{"formula": "the reaction BHCl* → BCl* + H* on Cu(111)", "xc": "RPBE//rev-vdW-DF2", "activation barrier from the adsorbed reactant [eV]": 0.35}
{"formula": "a regular Si-Si bond near the interface of Si4O5N2 on Si(001)", "case": "0.1 Å into the amorphous Si4O5N2 from interface 2, total charge 0, reaction: Si-Si + H2 → Si-H + H-Si", "xc": "HSE", "remark": "one path at one site in one model; more than one step, with one saddle converged; not checked against measurements", "forward barrier [eV]": 2.10, "reverse barrier [eV]": 1.03}